Computed values

With DFT-PBE, we obtain for Cs2MnCl4 (space group I4/mmm) a density of 3.34 g/cm³, an energy above competing phases of 21 meV/atom and a cohesive energy of 3.26 eV/atom.
Calculations on RbAgS (space group Pnma) with r2SCAN+rVV10 yield a density of 3.66 g/cm³, an energy above competing phases of 16 meV/atom and a cohesive energy of 3.12 eV/atom.
Calculations on rhombohedral Hf2CaSrO6 (space group #146) with DFT (r2SCAN) yield a density of 6.84 g/cm³, an energy above competing phases of 59 meV/atom and a cohesive energy of 6.96 eV/atom.
Calculations on Ag2V2F15 (space group C2/m) with r2SCAN+U yield a density of 3.25 g/cm³.
With DFT (r2SCAN), we obtain for tetragonal Al2Au2Eu (space group #139) a density of 9.50 g/cm³, an energy above competing phases of 89 meV/atom, a cohesive energy of 3.89 eV/atom and a states at Fermi level of 0.63 per eV per atom.
With DFT (r2SCAN), we obtain for Gd4AsP2 (space group C2/c) a density of 6.78 g/cm³, an energy above competing phases of 31 meV/atom, a cohesive energy of 5.17 eV/atom and a states at Fermi level of 0.32 per eV per atom.
With r2SCAN+U, we obtain for monoclinic U2O5 (space group #12) a density of 9.81 g/cm³. Measurements on U2O5 (orthorhombic, Pnma) find a density of 8.35 g/cm³ (single crystal, X-ray density, X-ray diffraction).
Calculations on rhombohedral Mo2VTiO6 (space group #146) with r2SCAN+U+rVV10 yield a density of 5.78 g/cm³ and an energy above competing phases of 24 meV/atom.
Calculations on rhombohedral Zr3Mg7As4Se6 (space group #160) with r2SCAN+rVV10 yield a density of 4.96 g/cm³, an energy above competing phases of 21 meV/atom, a cohesive energy of 4.29 eV/atom and a states at Fermi level of 0.15 per eV per atom.
With DFT-PBE, we obtain for orthorhombic CdBiSe2Br (space group #62) a density of 6.47 g/cm³, an energy above competing phases of 38 meV/atom and a cohesive energy of 2.54 eV/atom.
With DFT (r2SCAN), we obtain for triclinic Ga11Hg7Ge7P25 (space group #1) a density of 5.36 g/cm³ and an energy above competing phases of 19 meV/atom.
Calculations on orthorhombic Pb2FeO6P (space group #63) with r2SCAN+U yield a density of 6.72 g/cm³ and an energy above competing phases of 160 meV/atom.
With r2SCAN+rVV10, we obtain for NaSbS2 (space group Fdd2) a density of 3.76 g/cm³, an energy above competing phases of 17 meV/atom and a cohesive energy of 3.32 eV/atom. Experimentally, NaSbS2 (β, NaCl type, high-temperature modification, Fm-3m) has a density of 3.54 g/cm³ (directly measured, not X-ray density).
Calculations on tetragonal PtBaF4 (space group #140) with DFT (r2SCAN) yield a density of 6.43 g/cm³, an energy above competing phases of 114 meV/atom and a cohesive energy of 4.59 eV/atom.
Calculations on Li2MgSiO4 (space group Pc) with DFT (r2SCAN) yield a density of 2.64 g/cm³, an energy above competing phases of -24 meV/atom and a cohesive energy of 5.43 eV/atom.
With DFT (r2SCAN), we obtain for hexagonal HgKSb (space group #194) a density of 5.78 g/cm³, an energy above competing phases of -56 meV/atom, a cohesive energy of 1.75 eV/atom and a states at Fermi level of 0.03 per eV per atom.
Calculations on Y4O4BrCl3 (space group P4mm) with DFT-PBE yield a density of 3.98 g/cm³, an energy above competing phases of 39 meV/atom and a cohesive energy of 5.95 eV/atom.
Calculations on rhombohedral Ni6Mg2ScB2P (space group #166) with DFT (r2SCAN) yield a density of 5.98 g/cm³, an energy above competing phases of 33 meV/atom, a cohesive energy of 4.79 eV/atom and a states at Fermi level of 0.44 per eV per atom.
Calculations on cubic Al3Pa (space group #221) with DFT (r2SCAN) yield a density of 6.57 g/cm³, an energy above competing phases of 30 meV/atom, a cohesive energy of 4.54 eV/atom and a states at Fermi level of 1.18 per eV per atom.
With DFT (r2SCAN), we obtain for tetragonal Be2Pt (space group #139) a density of 11.33 g/cm³, an energy above competing phases of 121 meV/atom, a cohesive energy of 4.96 eV/atom and a states at Fermi level of 0.42 per eV per atom.
With r2SCAN+rVV10, we obtain for Cs2Mg(TeO3)2 (space group R-3m) a density of 5.20 g/cm³, an energy above competing phases of 28 meV/atom and a cohesive energy of 4.09 eV/atom.
Calculations on tetragonal Al2Ca3O6 (space group #139) with DFT (r2SCAN) yield a density of 3.56 g/cm³, an energy above competing phases of 41 meV/atom and a cohesive energy of 6.02 eV/atom. In the lab, Al2Ca3O6 (cubic, Pa-3) shows a density of 3029 kg/m³ (X-ray density).
Calculations on NiFe2TiO6 (space group R3) with DFT-PBE yield a density of 5.11 g/cm³, an energy above competing phases of 88 meV/atom and a cohesive energy of 5.49 eV/atom.
With r2SCAN+rVV10, we obtain for orthorhombic TaCsSe3 (space group #33) a density of 6.06 g/cm³, an energy above competing phases of -40 meV/atom and a cohesive energy of 4.63 eV/atom.
Calculations on trigonal U3CaN6 (space group #164) with DFT (r2SCAN) yield a density of 10.27 g/cm³, a cohesive energy of 6.29 eV/atom and a states at Fermi level of 0.31 per eV per atom.
Calculations on ThReOsP2 (space group P4/nmm) with DFT (r2SCAN) yield a density of 13.15 g/cm³, a cohesive energy of 6.48 eV/atom and a states at Fermi level of 0.523 per eV per atom.
Calculations on PbSnO3 (space group P-31c) with DFT (r2SCAN) yield a density of 7.12 g/cm³, an energy above competing phases of 20 meV/atom and a cohesive energy of 4.54 eV/atom. Measurements on PbSnO3 (phase not stated) find a density of 8.1 g/cm³.
Calculations on orthorhombic LiO3 (space group #44) with r2SCAN+rVV10 yield a density of 2.41 g/cm³ and a cohesive energy of 3.25 eV/atom.
With DFT-PBE, we obtain for cubic MgNd3 (space group #225) a density of 5.86 g/cm³, an energy above competing phases of 110 meV/atom and a states at Fermi level of 1.82 per eV per atom.
Calculations on CsLu5Se8 (space group Immm) with r2SCAN+rVV10 yield a density of 6.88 g/cm³, an energy above competing phases of 1 meV/atom and a cohesive energy of 5.32 eV/atom.
Calculations on rhombohedral Mg4NaSb3 (space group #166) (NSP calculation) with r2SCAN+rVV10 yield a density of 3.61 g/cm³ and a cohesive energy of 2.64 eV/atom.
Calculations on orthorhombic YCeB8 (space group #65) with DFT (r2SCAN) yield a density of 5.07 g/cm³, an energy above competing phases of 5 meV/atom, a cohesive energy of 6.42 eV/atom and a states at Fermi level of 0.35 per eV per atom.